formula & space group & method & CBM effective mass [m_0] \\
\hline
Ba2AmB6O12 & R-3 & r2SCAN meta-GGA & 0.55 \\
ilmenite-type MnVO3 & P-1 & r²SCAN+U & 7.60 \\
Ca2BiTaO6 & Cmc21 & r2SCAN meta-GGA & 0.91 \\
Cs4B2S5 & Cm & r²SCAN+rVV10 & 0.82 \\
K5AuO2Br2 & Pbam & r²SCAN+rVV10 & 0.86 \\
Sb2Te3 (antimony(III) telluride) & C2/m & r²SCAN+rVV10 & 0.17 \\
CaPmReN4 (calcium promethium rhenium nitride) & P21/m & r2SCAN meta-GGA & 1.40 \\
Zn2TcBr8 & C2/m & r²SCAN+rVV10 & 24.00 \\
Ba4ZnTiTa2O12 & I41/amd & r2SCAN meta-GGA & 1.90 \\
cubic pyrochlore scandium pyrogermanate & - & r2SCAN meta-GGA & 2.40 \\
Rb2LiSrBr5 (rubidium lithium strontium bromide) & Cmc21 & r²SCAN+rVV10 & 0.39 \\
palmierite-type barium orthophosphate & - & r2SCAN meta-GGA & 1.30 \\
Ba2Ti3Ta4O18 (barium titanium tantalum oxide) & P21/c & r2SCAN meta-GGA & 1.80 \\
AuCrS4 & P2/m & r2SCAN meta-GGA & 0.50 \\
Rb3Bi2Cl9 (rubidium bismuth chloride) & P321 & r²SCAN+rVV10 & 0.79 \\
C14H14O2S2 & C2/c & r²SCAN+rVV10 & 21.00 \\
Rb(NH3)2F & C2/c & r2SCAN meta-GGA & 0.50 \\
Ba3CdRuO6 & R-3c & r2SCAN meta-GGA & 2.00 \\
Ca(N3)2 (calcium azide) & Fddd & r2SCAN meta-GGA & 0.90 \\
K3PrPm2O6 (potassium praseodymium promethium oxide) & C2/m & r2SCAN meta-GGA & 0.71 \\
Rh2WO6 (rhodium tungsten oxide) & P42/mnm & HSE06 + SOC & 0.72 \\
Sr2VO4Cl & Pbcm & r2SCAN meta-GGA & 6.40 \\
C16H14Cl2Mo2N6O5 & P-1 & r²SCAN+rVV10 & 11.00 \\
KCo2RhCl8 & R-3 & r²SCAN+U+rVV10 & 17.00 \\